DFT results

With r2SCANh, we obtain for cubic Mn5PdS8 (F-43m) (remark: the magnetic order is undecided) a net magnetic moment μ of 0.64 Bohr magnetons per atom.

With r2SCAN+U, we obtain for rhombohedral Li4CrCl6F (R3m) (temperature: 300) a four-phonon scattering fraction for heat-carrying modes at 300 K from the Boltzmann transport equation with r2SCAN+U of 12.5 % and a thermal-conductivity-weighted median phonon mean free path Λ_50 at 300 K (Boltzmann transport, r2SCAN with Hubbard U) of 32.0 nm.

With the Boltzmann equation for a metal (r2SCAN, scaled by Ziman's formula, with PBEsol's spin-orbit correction), we obtain for hexagonal Sc3TaN4 (P63/mmc) (spin-orbit: if heavy) a phonon-limited electrical resistivity at 77 K from the Ziman formula of 0.99 uOhm cm.

With r2SCAN meta-GGA, we obtain for RhGe (Pnma) a bulk modulus B of 170 GPa.

With r2SCAN+rVV10, we obtain for tetragonal KRh2As2 (I4/mmm) a calculated energy gap of 0.00 eV.

Calculations on tetragonal Y5AuSe4 (I4/m) with r2SCAN+rVV10 yield a volume per atom of 24.2 Å3/atom.

With r2SCAN+rVV10, we obtain for rhombohedral Ho6WO12 (R-3) (remark: 4f moments left out) a net magnetic moment μ of 0.00 Bohr magnetons per atom.

Calculations on tetragonal MgGa2SnN4 (I-42m) (gap: HSE06, wavelength: 532, thickness: 500) with r2SCAN with independent particles and HSE06's gap, at long wavelengths yield a long-wavelength refractive index (IPA) of 2.28 and an IPA birefringence Δn(0) in the static limit of 0.011.

With r2SCAN+D4, with independent particles, we obtain for 1T-ZrTe2 (P-3m1) an imaginary refractive index k of the film at 365 nm of 1.11 and a film refractive index at 365 nm of 3.05.

With r2SCAN meta-GGA, we obtain for orthorhombic Fe2Ga (Pnma) a volume per atom of 12.4 Å3/atom.

Calculations on Zn3BeO4 (I-42m) with a photodiode's simulation (drift-diffusion, with HSE06's gap and carriers and r2SCAN's spectrum) yield a bandwidth-efficiency product of 0.00 GHz and a quantum efficiency under 980 nm illumination of 0.00 %.

Calculations on monoclinic Ti4Zn2O (C2/m) with DFT (PBEsol) yield a net magnetic moment μ of 0.00 Bohr magnetons per atom.